DFT results

PBE0-D3(BJ)/SMD//B3LYP-D4 with no outer waters run on reaction [Sb(OH)₄]⁻ + HF ⇌ [SbF(OH)₃]⁻ + H₂O in aqueous solution (remark: not checked against measurements, and ωB97M-V/SMD's mean absolute error on binding constants is 8.1 log units) finished: decadic logarithm of K_eq at 25 °C = 11.7
ωB97M-V/SMD//B3LYP-D4 with 12 explicit outer waters plus a DLPNO-CCSD(T) correction found without them run on uptake of H⁺ and Cl⁻ ions by the [NbO(OH)₄(H₂O)]⁻ anion in aqueous medium to form [NbOCl(OH)₃(H₂O)]⁻ plus H₂O (remark: not checked against measurements, and ωB97M-V/SMD's mean absolute error on binding constants is 1.8 log units) finished: decadic logarithm of K_eq at 25 °C = 5.2
ωB97M-V/SMD//B3LYP-D4 with no outer waters run on aqueous-phase addition reaction [MoO₂(PO₄)(OH)(H₂O)]²⁻ + H₃PO₄ → [MoO₂(HPO₄)(H₂PO₄)(OH)(H₂O)]²⁻, ligand, in any protonation state: phosphate (remark: not checked against measurements, and ωB97M-V/SMD's mean absolute error on binding constants is 8.1 log units) finished: decadic logarithm of K_eq at 25 °C = 6.3, standard Gibbs free energy of reaction at 25 °C = -35.9 kJ/mol
r2SCAN-D4/SMD//B3LYP-D4 with no outer waters run on reaction [Ge(C₆H₄O₂)(OH)₂(H₂O)] + C₆H₆O₂ ⇌ [Ge(C₆H₄O₂)₂(H₂O)₂] + H₂O in aqueous solution, ligand, in any protonation state: catecholate (remark: not checked against measurements, and ωB97M-V/SMD's mean absolute error on binding constants is 8.1 log units) finished: decadic logarithm of K_eq at 25 °C = -0.6
ωB97M-V/C-PCM//B3LYP-D4 with no outer waters and a literature proton hydration energy run on the aqueous equilibrium [Hf(OH)2(H2O)6]²⁺ + Cl⁻ + H⁺ ⇌ [HfCl(OH)(H2O)6]²⁺ + H2O (remark: not checked against measurements, and ωB97M-V/SMD's mean absolute error on binding constants is 8.1 log units) finished: decadic logarithm of K_eq at 25 °C = 1.6
LC-ωPBE-D3(BJ)/SMD//B3LYP-D4 with no outer waters run on ligand substitution in aqueous medium ([WO₂(OH)₂(H₂O)₂] + C₆H₈O₇ ⇄ [WO(C₆H₆O₇)(OH)₂] + 3 H₂O), ligand, in any protonation state: citrate (remark: not checked against measurements, and ωB97M-V/SMD's mean absolute error on binding constants is 8.1 log units) finished: decadic logarithm of K_eq at 25 °C = 9.7
r2SCAN-D4/SMD//B3LYP-D4 with 12 explicit outer waters run on reaction [Si(OH)₄] + C₉H₇NO ⇌ [Si(C₉H₆NO)(OH)₃] + H₂O in aqueous solution, ligand, in any protonation state: 8-hydroxyquinolinate (remark: not checked against measurements, and ωB97M-V/SMD's mean absolute error on binding constants is 1.8 log units) finished: decadic logarithm of K_eq at 25 °C = -3.2
ωB97M-V/SMD//B3LYP-D4 with no outer waters run on the aqueous equilibrium [NbO(OH)3(H2O)2] + H4SiO4 ⇌ [NbO(H3SiO4)(OH)2(H2O)2] + H2O, ligand, in any protonation state: silicate (remark: not checked against measurements, and ωB97M-V/SMD's mean absolute error on binding constants is 8.1 log units) finished: decadic logarithm of K_eq at 25 °C = 2.9, standard Gibbs free energy of reaction at 25 °C = -16.6 kJ/mol
PBE0-D3(BJ)/SMD//B3LYP-D4 with 12 explicit outer waters run on reaction of [Zr(OH)₂(H₂O)₆]²⁺ with NH₃ in water to give [Zr(NH₃)(OH)₂(H₂O)₅]²⁺ and H₂O (remark: not checked against measurements, and ωB97M-V/SMD's mean absolute error on binding constants is 1.8 log units) finished: decadic logarithm of K_eq at 25 °C = 0.7
LC-ωPBE-D3(BJ)/SMD//B3LYP-D4 with no outer waters run on reaction [Ge(OH)₄] + C₂H₆O₂ ⇌ [Ge(C₂H₅O₂)(OH)₃] + H₂O in aqueous solution, ligand, in any protonation state: ethylene glycol (remark: not checked against measurements, and ωB97M-V/SMD's mean absolute error on binding constants is 8.1 log units) finished: decadic logarithm of K_eq at 25 °C = -1.9
ωB97M-V/C-PCM//B3LYP-D4 with no outer waters run on exchange equilibrium [Hf(OH)₆]^2- + H₃PO₄ <=> [Hf(HPO₄)(OH)₄(H₂O)]^2- + H₂O in aqueous medium, ligand, in any protonation state: phosphate (remark: not checked against measurements, and ωB97M-V/SMD's mean absolute error on binding constants is 8.1 log units) finished: decadic logarithm of K_eq at 25 °C = 24.0
PBE0-D3(BJ)/SMD//B3LYP-D4 with 12 explicit outer waters run on reaction [NbOF₃(OH)(H₂O)]⁻ + HF ⇌ [NbOF₄(H₂O)]⁻ + H₂O in aqueous solution (remark: not checked against measurements, and ωB97M-V/SMD's mean absolute error on binding constants is 1.8 log units) finished: decadic logarithm of K_eq at 25 °C = 5.7